Calculated properties

[r2SCAN, with a whole hole] cubic Gd3AlO [Pm-3m, cubic] (remark: may be 1 to 2 eV off in a magnet with no gap): energy of the first absorption maximum at the oxygen K edge in the full-core-hole (FCH) approximation = 531.83 eV, energy of the first inflection in the oxygen K-edge XANES in the full core-hole (FCH) approximation = 531.2 eV, energy of the strongest O K-edge peak (full core hole) = 536.0 eV
[r2SCAN, with a whole hole] cubic Cu6CoO8Cl [Fm-3m, cubic] (remark: may be 1 to 2 eV off in a magnet with no gap): energy of the first absorption maximum at the oxygen K edge in the full-core-hole (FCH) approximation = 529.61 eV, energy of the first inflection in the oxygen K-edge XANES in the full core-hole (FCH) approximation = 528.9 eV, energy of the strongest O K-edge peak (full core hole) = 536.1 eV